Calculated properties

When Ca2Mg3Pd4 (space group Cmce) is calculated with r2SCAN meta-GGA, the colour parameter L* is 82, the a* coordinate in CIELAB color space is 1, the b* (CIELAB color) is 9 and the C*ab is 9.

We ran r2SCAN meta-GGA on HfIr2Au (space group P4/mmm, No. 123) and found that its colour parameter L* is 77, its a* coordinate in CIELAB color space is 3, its b* (CIELAB color) is -5 and its C*ab is 6.

When LaY2Ag2 (space group Cmcm, No. 63) is calculated with r2SCAN meta-GGA, the colour parameter L* is 77, the a* coordinate in CIELAB color space is 3, the b* (CIELAB color) is 2 and the C*ab is 4.

When LaRh6Si3Sb (space group P-6m2) is calculated with r2SCAN meta-GGA, the colour parameter L* is 76, the a* coordinate in CIELAB color space is 2, the b* (CIELAB color) is 2 and the C*ab is 3.

When NpFe2Si2 (space group I4/mmm, No. 139) is calculated with r2SCAN meta-GGA, the colour parameter L* is 74, the a* coordinate in CIELAB color space is 3, the b* (CIELAB color) is 2 and the C*ab is 4.

We ran r2SCAN meta-GGA on Pd5TlTe (space group P4/mmm) and found that its colour parameter L* is 83, its a* coordinate in CIELAB color space is 1, its b* (CIELAB color) is 5 and its C*ab is 5.

We ran r2SCAN meta-GGA on CaSc3Fe (space group Pm-3m) and found that its colour parameter L* is 78, its a* coordinate in CIELAB color space is 2, its b* (CIELAB color) is -4 and its C*ab is 5.

When double perovskite Sr2YIrO6 (space group Fm-3m, No. 225) is calculated with r2SCAN meta-GGA, the colour parameter L* is 47, the a* coordinate in CIELAB color space is -3, the b* (CIELAB color) is -11 and the C*ab is 12.

When CuPt2Se4 (space group Fd-3m, No. 227) is calculated with r2SCAN meta-GGA, the colour parameter L* is 74, the a* coordinate in CIELAB color space is -3, the b* (CIELAB color) is -5 and the C*ab is 6.

We ran r2SCAN meta-GGA on Ti4TaIn3 (space group I4/mmm, No. 139) and found that its colour parameter L* is 80, its a* coordinate in CIELAB color space is 1, its b* (CIELAB color) is 8 and its C*ab is 8.

We ran r2SCAN meta-GGA on Ca3Ag4Sn4 (space group Immm, No. 71) and found that its colour parameter L* is 80, its a* coordinate in CIELAB color space is 1, its b* (CIELAB color) is 8 and its C*ab is 8.

We ran r2SCAN meta-GGA on Y6PdSi2 (space group P-62m, No. 189) and found that its colour parameter L* is 71, its a* coordinate in CIELAB color space is 0.00, its b* (CIELAB color) is -3 and its C*ab is 3.